[PBEsol] Rb2SeCl4IBr (space group I4mm), (110)-plane biaxial strain: +2.4% (remark: without LO-TO splitting): highest optical phonon frequency at Γ = 264 cm⁻¹
[LDA] NbSi4C5 (space group I-4m2): DOS near EF (about ±0.2 eV) = 0.302 states/eV per atom
[r2SCAN] YPt4Ag (space group F-43m): calculated electronic band gap = 0.0 eV
[LDA] B2NP (space group P-4m2), (110)-plane biaxial strain: +1.5%: calculated minimum direct energy gap = 1.179 eV
[HSE06] Ti3ReNi2 (space group P4/mmm) (remark: without LO-TO splitting): highest optical phonon frequency at Γ = 335 cm⁻¹
[r2SCAN+SOC] CaYZn (space group I4mm): DOS near EF (about ±0.2 eV) = 0.888 states/eV per atom, mean Fermi speed = 2.829 10⁵ m/s
[HSE06] TiCrNiAl (space group F-43m) (remark: without LO-TO splitting): highest optical phonon frequency at Γ = 319 cm⁻¹
[PBEsol] ScRhPtPd (space group Pmmm) (remark: without LO-TO splitting): highest optical phonon frequency at Γ = 240 cm⁻¹